formula	space group	case	functional	remark	result
ordered Ga$_{0.5}$Al$_{0.5}$Sb	P$\bar{4}$m2	barium substituting for gallium, atomically ordered alloy	r2SCAN+rVV10	-	unpaired electrons (charge 0) 1; unpaired electrons (charge -1) 0.0; local moment on the Ba atom (charge 0, in its PAW sphere) 0.02 μB
ordered In$_{0.25}$Al$_{0.75}$P	P$\bar{4}$3m	titanium substituting for aluminum, atomically ordered alloy	DFT-r2SCAN	the spin is unsure	unpaired electrons (charge +1) 0.0; unpaired electrons (charge 0) 1; unpaired electrons (charge -1) 2; local moment on the Ti atom (charge 0, in its PAW sphere) 0.88 μB; local moment on the Ti atom (charge -1, in its PAW sphere) 1.44 μB
ordered Ga$_{0.25}$Al$_{0.75}$P	P$\bar{4}$3m	gold substituting for aluminum, atomically ordered alloy	DFT-r2SCAN	the spin is unsure	unpaired electrons (charge +1) 3; unpaired electrons (charge -1) 1; unpaired electrons (charge -2) 0.0; local moment on the Au atom (charge +1, in its PAW sphere) 0.45 μB; local moment on the Au atom (charge -1, in its PAW sphere) 0.20 μB
galena (PbS)	-	ruthenium interstitial defect	r2SCAN+rVV10	the spin is unsure; a lower state may be missing	unpaired electrons (charge +3) 1; local moment on the Ru atom (charge +3, in its PAW sphere) 0.65 μB
diamond-cubic Ge	-	titanium substitutional	DFT-r2SCAN	-	unpaired electrons (charge 0) 0.0; unpaired electrons (charge -1) 1; local moment on the Ti atom (charge -1, in its PAW sphere) 0.80 μB
beta-Si$_3$N$_4$	P6$_3$/m	yttrium substituting for silicon	DFT-r2SCAN	the spin is unsure	unpaired electrons (charge -3) 0.0
CuAu-ordered Ga$_{0.5}$Al$_{0.5}$As	-	nickel interstitial defect, atomically ordered alloy	DFT-r2SCAN	a lower state may be missing	unpaired electrons (charge +1) 1; unpaired electrons (charge 0) 0.0; local moment on the Ni atom (charge +1, in its PAW sphere) 0.49 μB
ordered Sc$_{0.125}$Al$_{0.875}$N	Cm	strontium substituting for aluminum, ordered alloy, Wyckoff position 2a, coordinated by 4 N at an average distance of 1.91 Å	DFT-r2SCAN	the spin is unsure	unpaired electrons (charge 0) 1; unpaired electrons (charge -1) 0.0